Calculated properties

At the rev-vdW-DF2 level, In3La4Mg in R-3m, No. 166 shows a density of states within about 0.2 eV of the Fermi energy of 0.862 states/eV per atom.
At the MACE-MPA-0 (machine-learned potential) level, La2Mg2NSb2 in I4/mmm, No. 139 shows a polycrystalline shear modulus in the Voigt-Reuss-Hill approximation of 37.46 GPa, a Hill Young's modulus EH of 93.57 GPa, a single-crystal elastic constant C11 of 101.4 GPa, a single-crystal elastic constant C12 of 59.47 GPa, a single-crystal elastic constant C13 of 29.07 GPa and a single-crystal elastic constant C33 of 121.2 GPa.
At the DFT (r2SCAN) level, Cu4Nb2Ti3 in P-3m1, No. 164 (lattice parameters set to Nb2Ti3Mo4 values) shows a calculated E_gap of 0.00 eV.
At the rVV10 level, ordered Hf0.5Ti0.5Te2 in P-1, No. 2 shows a formation energy from the elements of -0.69 eV/atom.